Calculated properties

| Crystal | Symmetry | Case | Method | Remark | Result |
|---|---|---|---|---|---|
| Fe7Si | I4/mmm | - | PET-OMat-S (machine-learned potential) | - | GH 82.93 GPa; polycrystalline Young's modulus (Hill) 211.3 GPa; elastic modulus C11 289.1 GPa; elastic modulus C12 47.63 GPa; elastic modulus C13 126.7 GPa; elastic modulus C33 223.6 GPa |
| ordered LaAl0.25In0.75Se2 | Cm, #8 | - | DFT-PBEsol | - | E_form -1.38 eV atom⁻¹ |
| Sr8MgIn2(0 0 1) | Immm, #71 | 16.1 Å thick film | DFT-HSE06 | - | calculated E_gap 0.00 eV |
| ordered PtSe1.8Te0.2 | P3m1, #156 | - | HSE06+D3(BJ) | - | density of states within about 0.4 eV of the Fermi energy 0.176 states/eV per atom |
| TiPt3 | - | (100) film, about 8 Å thick | v2-sregTM | - | density of states within about 0.2 eV of the Fermi energy 0.844 states/eV per atom |
| ordered Hg0.25Zn0.75Se | P3m1, #156 | - | DFT-PBEsol | without LO-TO splitting | highest optical phonon frequency at Γ 231 1/cm |
| NbWMo2 | F-43m | - | DFT-r2SCAN | - | density of states within about 0.2 eV of the Fermi energy 0.416 states/eV per atom; mean carrier speed at the Fermi energy 7.528 10⁵ m/s |
| SnSi2Ge3C2 | Pmm2 | - | DFT-r2SCAN | - | E_form 0.58 eV atom⁻¹ |
| Pb3CdSSe3 | Imm2, #44 | two-dimensional structure, 1-layer-thick film | DFT-HSE06 | doubtful | IP 4.88 eV |
| Cs2NaMnH6 | P-3m1, #164 | point defect Vac(Cs)⁰, simulation box of 30 atoms | r2SCAN+SOC | - | total magnetic moment per cell 7 Bohr magnetons; largest local magnetic moment (spin contribution) 2.469 Bohr magnetons; magnitude of the largest atomic orbital magnetic moment 0.012 Bohr magnetons |
| hexagonal Sb2Te | P-3m1 | Sc substituting for Sb (site 1 of 3), 1 in 24 | r2SCAN+D3(BJ) | doubtful | density of states within about 0.4 eV of the Fermi energy 0.235 states/eV per atom |
| BeNa2SiSe4 | I-4, #82 | - | GW (G0W0 from r2SCAN) | - | calculated E_gap 4.33 eV |